First-principles data

r2SCAN run on relaxed (1 2 1) fault (1/2[1 -1 1] APB → R ≈ [0.62 -0.62 0.62]) in the CsCl-type phase of OsAl (remark: not checked against measurements; it slid to another displacement vector as it relaxed) finished: antiphase boundary energy = 0.568 J/m²
HSE06-D3//r²SCAN+rVV10 run on hexafluorobutadiene adsorbed on amorphous SiO2 with 4.1 Si-CH3 per nm², undissociated, 0.69 molecules/nm² (remark: not checked against measurements; one small patch, and a learned potential made the glass; at best metastable, as a reacted form is lower in r2SCAN+rVV10) finished: adsorption energy (negative if bound) = -0.51 eV
harmonic transition-state theory on optB88-vdW//rev-vdW-DF2 run on SiH3Br* → SiH3* + Br* on the Si-terminated (10-11) surface of hexagonal MoSi2 (remark: the same calculation in rev-vdW-DF2 missed its lab check on barriers; the saddle is mainly another motion than the bond's breaking; further bonds break past the saddle) finished: log10 of the forward rate constant in s⁻¹ (200 °C) = 9.4, log10 of the forward rate constant in s⁻¹ (300 °C) = 9.9, log10 of the forward rate constant in s⁻¹ (400 °C) = 10.1, log10 of the reaction probability per collision from the gas (300 °C) = -1.7
r²SCAN+rVV10//rev-vdW-DF2 run on SiH2CH3 adsorbed on Si-terminated IrSi(011) (axes b < a < c) (remark: the same calculation in rev-vdW-DF2 missed its lab check) finished: formation energy (against CH4(g), SiH4(g) and H2(g)) = -1.58 eV
rev-vdW-DF2 run on reaction Ni(CH2CHCH2)(Cp)* → Ni(CH2CHCH)(Cp)* + H* on Ni/Si-terminated NiSi(111) (remark: this method missed its lab check) finished: activation barrier from the adsorbed reactant = 1.24 eV, energy of the transition state relative to the gas-phase reactant = -0.68 eV
PBE0-D3(BJ)//ωB97X-D3(BJ) run on gaseous WCl2Br, name: bromodichlorotungsten (remark: not checked against measurements; a ground state's spin is unsure) finished: adiabatic ionization energy = 8.12 eV
ωB97X-D3(BJ) run on gaseous RuBr2(CO)2⁻, doublet, anion of: dibromodicarbonylruthenium finished: Ru-Br distance (center to ligand) = 2.532 Å, Ru-C distance (center to ligand) = 1.848 Å, Br-Ru-Br angle = 93 degrees, smallest Br-Ru-C angle = 88 degrees, largest Br-Ru-C angle = 180 degrees, C-Ru-C angle = 92 degrees
r2SCAN run on rhodium (Rh) in Fm-3m, unsupported 1.1-nm-thick nanosheet with (111) faces, made, 5 atomic planes, ordered array of 8 Cl adatoms per nm² on the upper surface, at 300 K, current flow in the [10-1] direction (remark: not checked against measurements; the adsorbed atoms are so close that they probably repel and overlap; for the clean film: magnetic here, unlike the bulk, perhaps spuriously; for the clean film: functionals differ widely on its moments) finished: ratio to the clean film's ballistic conductance (along the same crystal direction) = 0.858
r²SCAN+rVV10 run on HfAl2O5 (amorphous), reaction Al-O + NH3 → Al-NH2 + H-O of one molecule with one Al-O bond, at one 1.8 Å bond picked for a low transition state, with the attacked Al bonded to 4 O, and the leaving O to 3 Al at angles of 120° and 131° to the bond, before the molecule comes (remark: a learned potential made the glass) finished: Bader charge of the attacked Al = 2.50 e, Bader charge of the leaving O = -1.67 e
DD-RSH-CAM run on B1 magnesium oxide, Ce_Mg (remark: less sure for a partly filled d or f shell; the host's gap may be too wide; not checked against measurements) finished: transition level above valence band (+2/+1) = 4.35 eV, transition level below conduction band (+2/+1) = 4.18 eV, transition level above valence band (+1/0) = 8.13 eV, transition level below conduction band (+1/0) = 0.40 eV
vdW-DF2 run on WF6 on NH-terminated θ-TaN(0001), a complete NH layer occupying the next N sites, undissociated, 1.12 molecules/nm² (remark: not checked against measurements; an idealized termination) finished: adsorption energy (negative if bound) = -0.99 eV
rev-vdW-DF2 run on enol-form Hacac on the clean Co(0001) surface, undissociated, 1.19 molecules/nm² finished: shortest bond from adsorbate C to surface Co = 1.99 Å